Calculated properties

formula & space group & theory & remark & result \\
\hline
triclinic Si3CO8 & P1 & r2SCAN & doubtful & hole eff. mass (directional harmonic avg.) 4.557 m0 \\
monoclinic LuB3O6 & C2 & MACE-MPA-0 (machine-learned potential) & - & mean atomic volume 12.6 Å^3/atom \\
cubic PbGe & F-43m & AM05 & without LO-TO splitting & top zone-centre optical mode 180 cm⁻¹ \\
tetragonal Ga3As2Sb & I-4m2 & PBEsol & - & C44 45.79 GPa; Poisson's ratio from the Hill-averaged bulk and shear moduli 0.257; estimated Vickers hardness (empirical correlation) 5.510 GPa; longitudinal sound speed in the polycrystalline material 4.563 km s⁻¹; vt (polycrystal) 2.608 km s⁻¹; Debye temperature (elastic) 295.9 K \\